We ran transition-state theory on ωB97M-V//r2SCAN+rVV10 on the reaction O-H* + HfCp(NMe2)3 → O-Hf(C5H5)(NMe2)2* + HNMe2 (HfCp(NMe2)3 = (cyclopentadienyl)tris(dimethylamido)hafnium) at a full inhibitor layer of trimethoxy(propyl)silane (bound by Si(nPr)(OMe)3 + H* → SiC5H13O2* + CH4O; 2.8 per nm²) on a-SiO₂ with an OH site density of 4.1 sites/nm² (surface cell area 1.45 nm², p = 10 Pa) (remark: not checked against measurements; a higher saddle may lie on the way; a spectator ligand has slipped on or left its metal; no saddle was found; one patch of a glass that a learned potential made; the products lie above the transition state; the slab has a lower form; with estimated vibrations) and found that its log10(r_net / s⁻¹) per site at 150 °C, competing reactions neglected is -29.2, its log10(r_net / s⁻¹) per site at 250 °C, competing reactions neglected is -24.4 and its log10(r_net / s⁻¹) per site at 350 °C, competing reactions neglected is -21.1. When the reaction [C4H9O3P]H* + MoCl5 → [C4H9O3P]MoCl4* + HCl at a full inhibitor layer of butylphosphonic acid (bound by BuPO3H2 + OH* → PC4H10O3* + H2O; 5.6 per nm²), less one molecule per cell, on Cu2O(100) with 5.6 bridging OH per nm² (a model of copper's native oxide) (1.43 nm² cell, gas at 10 Pa) is calculated with transition-state theory on optB88-vdW//r2SCAN+rVV10 (remark: not checked against measurements; from a constrained structure, not a true saddle; its electronic state is in doubt; the adsorbed precursor is ionized, so this holds only at about one per cell; the reference layer relaxed to a lower form; the true top may be higher; with estimated vibrations), the log10(r_net / s⁻¹) per site at 250 °C, competing reactions neglected is -9.9, the log10(r_net / s⁻¹) per site at 400 °C, competing reactions neglected is -7.9 and the log10(r_net / s⁻¹) per site at 550 °C, competing reactions neglected is -6.6. When the reaction Hf(MeCp)2Me(OMe) → Hf(MeCp)2(OMe)* + Me* (Hf(MeCp)2Me(OMe) = methoxo(methyl)bis(methylcyclopentadienyl)hafnium) on amorphous Al2O3 with 7.2 OH per nm² (2.22 nm² cell, gas at 10 Pa) is calculated with transition-state theory on rev-vdW-DF2//r2SCAN+rVV10 (remark: this method missed its lab check on sticking probabilities; includes a rearrangement of the surface; one patch of a glass that a learned potential made; other bonds change too; the product can fall back, so it assumes a further step that takes 1 s; the slab has a lower form; with estimated vibrations), the log10(r_net / s⁻¹) per site at 150 °C, competing reactions neglected is -13.5, the log10(r_net / s⁻¹) per site at 250 °C, competing reactions neglected is -14.5, the log10(r_net / s⁻¹) per site at 350 °C, competing reactions neglected is -15.2 and the log10(r_net / s⁻¹) per site at 450 °C, competing reactions neglected is -15.7. When the reaction HfCp(NMe2)3 → Hf(C5H5)(NMe2)2* + NMe2* (HfCp(NMe2)3 = (cyclopentadienyl)tris(dimethylamido)hafnium) at a full inhibitor layer of hexanethiol (bound by HexSH → C6H13S* + ½ H2; 6.1 per nm²), less one molecule per cell, on bare W(110) (1.48 nm² cell, gas at 10 Pa) is calculated with transition-state theory on r2SCAN+rVV10 (remark: not checked against measurements; from a constrained structure, not a true saddle; the final products' energy is unknown; the inhibitors move aside, over an unknown barrier; the reference layer relaxed to a lower form; with estimated vibrations), the log10(r_net / s⁻¹) per site at 150 °C, competing reactions neglected is -102.5, the log10(r_net / s⁻¹) per site at 250 °C, competing reactions neglected is -84.3 and the log10(r_net / s⁻¹) per site at 350 °C, competing reactions neglected is -71.9. When the reaction O-H* + Ru(EtCp)2 → O-Ru(EtCp)* + EtCpH (Ru(EtCp)2 = bis(ethylcyclopentadienyl)ruthenium) at a full inhibitor layer of butanethiol (bound by BuSH + OH* → C4H9S* + H2O; 3.3 per nm²), less one molecule per cell, on a-HfO₂ with an OH site density of 6.7 sites/nm² (surface cell area 1.19 nm², p = 10 Pa) is calculated with transition-state theory on rev-vdW-DF2//r2SCAN+rVV10 (remark: not checked against measurements; a lower path may exist; one patch of a glass that a learned potential made; the product can fall back, so it assumes a further step that takes 1 s; with estimated vibrations), the log10(r_net / s⁻¹) per site at 150 °C, competing reactions neglected is -19.7, the log10(r_net / s⁻¹) per site at 250 °C, competing reactions neglected is -15.4 and the log10(r_net / s⁻¹) per site at 350 °C, competing reactions neglected is -12.7. We ran transition-state theory on optB88-vdW//r2SCAN+rVV10 on the reaction Ru(cymene)(chd) → C16H21Ru* + H* (by C-H scission; Ru(cymene)(chd) = (1,3-cyclohexadiene)(p-cymene)ruthenium) at a full inhibitor layer of butanethiol (bound by BuSH → C4H9S* + ½ H2; 5.7 per nm²), less one molecule per cell, on bare Ru(0001) (1.57 nm² cell, gas at 10 Pa) (remark: not checked against measurements; an unconfirmed saddle; assumes that the H is carried off; with estimated vibrations) and found that its log10(r_net / s⁻¹) per site at 150 °C, competing reactions neglected is -4.9, its log10(r_net / s⁻¹) per site at 250 °C, competing reactions neglected is -4.6 and its log10(r_net / s⁻¹) per site at 350 °C, competing reactions neglected is -4.2. When the reaction [C4H9S]* + Mo(C6H6)2 → [C4H9S]Mo(C6H6)* + C6H6 at a full inhibitor layer of butanethiol (bound by BuSH → C4H9S* + ½ H2; 5.6 per nm²) on bare TiN(100) (1.78 nm² cell, gas at 10 Pa) is calculated with transition-state theory on r2SCAN+rVV10 (remark: not checked against measurements; a structure isn't fully relaxed; from a constrained structure, not a true saddle; its electronic state is in doubt; the final products' energy is unknown; the reference layer relaxed to a lower form; with estimated vibrations), the log10(r_net / s⁻¹) per site at 150 °C, competing reactions neglected is -62.3, the log10(r_net / s⁻¹) per site at 250 °C, competing reactions neglected is -50.4 and the log10(r_net / s⁻¹) per site at 350 °C, competing reactions neglected is -42.2. When the reaction N-[C2H6ClSi]* + Ru(EtCp)2 → N-Ru(EtCp)* + [C2H6ClSi]EtCp (Ru(EtCp)2 = bis(ethylcyclopentadienyl)ruthenium) at a full inhibitor layer of dichlorodimethylsilane (bound by SiMe2Cl2 + H* → SiC2H6Cl* + HCl; 2.6 per nm²), less one molecule per cell, on NH₂/NH-terminated amorphous Si₃N₄ (4.3 NH₂/nm², 4.3 NH/nm²) (surface cell area 1.16 nm², p = 10 Pa) is calculated with transition-state theory on ωB97M-V//r2SCAN+rVV10 (remark: not checked against measurements; from a constrained structure, not a true saddle; its edge-sharing tetrahedra may be unusually reactive; one patch of a glass that a learned potential made; the final products' energy is unknown; the slab has a lower form; with estimated vibrations), the log10(r_net / s⁻¹) per site at 150 °C, competing reactions neglected is -63.3, the log10(r_net / s⁻¹) per site at 250 °C, competing reactions neglected is -51.4 and the log10(r_net / s⁻¹) per site at 350 °C, competing reactions neglected is -43.4. We ran transition-state theory on optB88-vdW//r2SCAN+rVV10 on the reaction MoCl5 → MoCl4* + Cl* at a full inhibitor layer of hexafluoroacetylacetone (enol) (bound by Hhfac → C5HO2F6* + ½ H2; 2.6 per nm²) on clean Mo(110) surface (surface cell area 1.54 nm², p = 10 Pa) (remark: not checked against measurements; from a constrained structure, not a true saddle; its electronic state is in doubt; the product can fall back, so it assumes a further step that takes 1 s; the top may be a constrained point on the way into the layer; with estimated vibrations) and found that its log10(r_net / s⁻¹) per site at 250 °C, competing reactions neglected is -8.1, its log10(r_net / s⁻¹) per site at 400 °C, competing reactions neglected is -9.5 and its log10(r_net / s⁻¹) per site at 550 °C, competing reactions neglected is -10.3. We ran transition-state theory on r2SCAN+rVV10 on the reaction SiH3(nBu) → C4H11Si* + H* (by C-H scission; SiH3(nBu) = butylsilane) on bare Cu(111) (0.88 nm² cell, gas at 10 Pa) (remark: this method missed its lab check on sticking probabilities; assumes that the H is carried off; with estimated vibrations) and found that its log10(r_net / s⁻¹) per site at 150 °C, competing reactions neglected is -2.3, its log10(r_net / s⁻¹) per site at 250 °C, competing reactions neglected is -2.1, its log10(r_net / s⁻¹) per site at 350 °C, competing reactions neglected is -1.9 and its log10(r_net / s⁻¹) per site at 450 °C, competing reactions neglected is -1.7. When the reaction O-H* + Hf(NMe2)4 → O-Hf(NMe2)3* + HNMe2 (Hf(NMe2)4 = tetrakis(dimethylamido)hafnium) at a full inhibitor layer of trimethoxy(propyl)silane (bound by Si(nPr)(OMe)3 + H* → SiC5H13O2* + CH4O; 2.0 per nm²) on a-TiO₂ with an OH site density of 4.1 sites/nm² (surface cell area 1.46 nm², p = 10 Pa) is calculated with transition-state theory on HSE06-D3(BJ)//r2SCAN+rVV10 (remark: not checked against measurements; from a constrained structure, not a true saddle; one patch of a glass that a learned potential made; other bonds change too; the top may be a constrained point on the way into the layer; with estimated vibrations), the log10(r_net / s⁻¹) per site at 150 °C, competing reactions neglected is -4.8, the log10(r_net / s⁻¹) per site at 250 °C, competing reactions neglected is -5.1 and the log10(r_net / s⁻¹) per site at 350 °C, competing reactions neglected is -5.2. When the reaction C4H9S* + H2O → BuSH + OH* at a full inhibitor layer of butanethiol (bound by BuSH + OH* → C4H9S* + H2O; 3.1 per nm²) on a-Ta₂O₅ with an OH site density of 4.7 sites/nm² (surface cell area 1.27 nm², p = 10 Pa) is calculated with transition-state theory on optB88-vdW//r2SCAN+rVV10 (remark: r2SCAN+rVV10 missed its lab check on layers' densities and losses; one patch of a glass that a learned potential made; the slab has a lower form), the log10(r_net / s⁻¹) per site at 150 °C, competing reactions neglected is 4.2, the log10(r_net / s⁻¹) per site at 250 °C, competing reactions neglected is 3.7, the log10(r_net / s⁻¹) per site at 350 °C, competing reactions neglected is 3.3 and the log10(r_net / s⁻¹) per site at 450 °C, competing reactions neglected is 3.0. We ran transition-state theory on r2SCAN+rVV10 on the reaction C4H9S* → C4H9* + S* at a full inhibitor layer of butanethiol (bound by BuSH → C4H9S* + ½ H2; 6.1 per nm²) on bare Co(0001) (1.47 nm² cell) (remark: this method missed its lab check on layers' densities and losses; other bonds change too; the product can fall back, so it assumes a further step that takes 1 s; the products may lie far above their lowest places) and found that its log10(r_net / s⁻¹) per site at 150 °C, competing reactions neglected is -10.5, its log10(r_net / s⁻¹) per site at 250 °C, competing reactions neglected is -8.5, its log10(r_net / s⁻¹) per site at 350 °C, competing reactions neglected is -7.1 and its log10(r_net / s⁻¹) per site at 450 °C, competing reactions neglected is -6.1.